Au₃KRb₂As₂ in R3̄m, at 2 GPa | r2SCAN-L | average volume per atom: 27.9 Å³/atom